DFT (r2SCAN) predicts that B2 Ru5 Ta2 Ti1 (P4/mbm, #127) has an absorptive part ε<sub>2</sub> of the interband dielectric function averaged from 800 to 2500 nm of 15.
DFT (r2SCAN) gives Al6 Nb1 W1 (P4/mmm, #123) an absorptive part ε<sub>2</sub> of the interband dielectric function averaged from 800 to 2500 nm of 14.
DFT (r2SCAN) predicts that B2 Ga1 Hf2 Ru5 (P4/mbm, #127) has an absorptive part ε<sub>2</sub> of the interband dielectric function averaged from 800 to 2500 nm of 27.
DFT (r2SCAN) predicts that TiPd4Zn3 (I4/mmm) has an absorptive part ε<sub>2</sub> of the interband dielectric function averaged from 800 to 2500 nm of 36.
DFT (r2SCAN) gives Ag1 Cu1 Pd2 Sc4 (R-3m, #166) an absorptive part ε<sub>2</sub> of the interband dielectric function averaged from 800 to 2500 nm of 12.
r2SCAN+rVV10 gives Ba3 La3 Te8 Y1 (R-3m, #166) an absorptive part ε<sub>2</sub> of the interband dielectric function averaged from 800 to 2500 nm of 1.6.
DFT (r2SCAN) gives ScPtZn4 (P6/mmm) an absorptive part ε<sub>2</sub> of the interband dielectric function averaged from 800 to 2500 nm of 43.
DFT (r2SCAN) gives Pd3 Pt1 Si2 (Pmc2<sub>1</sub>, #26) an absorptive part ε<sub>2</sub> of the interband dielectric function averaged from 800 to 2500 nm of 22.